Calculated properties

Q: What does rev-vdW-DF2 give for a free-standing 2D crystal of Cr₄SO₃Br₄ (remark: doubtful)?
A: The electron affinity (EA) is 5.27 eV.

Q: What does hybrid DFT (HSE06) give for neutral Te on the Se site (TeSe) (6-fold site) in a sheet of ordered Sc₂Se₁.₅Te₁.₅ (20-atom cell)?
A: The electron affinity (EA) is 4.50 eV.

Q: What does DFT (LDA) give for a free-standing 2D crystal of Sn₂GeSe₆ in P-31m, no. 162 (1 layer)?
A: The electron affinity (EA) is 5.67 eV.

Task: estimate the PBE+D3(BJ) result for a free-standing 2D crystal of Janus SnSSe in P3m1, no. 156 (4 layers) (remark: doubtful).
Answer: electron affinity (EA) 5.89 eV

Q: What does DFT (PBE) give for a slab model of the (11-20) surface of In₂GaAs₃ (about 11 Å thick ({110} on the underlying cubic axes), with N for the outermost As)?
A: The electron affinity (EA) is 4.58 eV.

Q: What does PBE+D3 give for ordered Mg₀.₅Zn₀.₅O(100) surface in Pmn2₁, no. 31 (5.0 Å film)?
A: The electron affinity (EA) is 3.60 eV.

Q: What does hybrid DFT (HSE06) give for a free-standing 2D crystal of Bi₂Sb₂SeSTe₄?
A: The electron affinity (EA) is 4.37 eV.

Task: estimate the HSE06@PBE result for a free-standing 2D crystal of In₃Te₂S (remark: doubtful).
Answer: electron affinity (EA) 4.11 eV